DFT results

r2SCAN+rVV10 and r2SCAN gives AgCN4H4 (P-1) a strongest infrared line of 2088 cm-1, a strongest infrared line's intensity of 3005 km/mol, a total infrared intensity of 4532 km/mol and a highest polar longitudinal frequency of 3472 cm-1.
r2SCAN and r2SCAN+rVV10 predicts that MgAl2Te3Se (P1) has a largest Pockels coefficient of 3.66 pm/V, a largest n3r of 55.1 pm/V and a largest n3r over the permittivity along the field of 6.65 pm/V.
r2SCAN+U predicts that orthorhombic MgCrVO₄ (Imma, orthorhombic) has a volume of 10.5 Å³ per atom.
r²SCAN predicts that orthorhombic Mg₂OS (Pmmn, orthorhombic) has a vibrational free energy (50 K) of 58 meV/atom, a vibrational free energy (100 K) of 57 meV/atom, a vibrational free energy (200 K) of 48 meV/atom, a vibrational free energy (298 K) of 32 meV/atom, a vibrational free energy (600 K) of -57 meV/atom and a vibrational free energy (1000 K) of -232 meV/atom.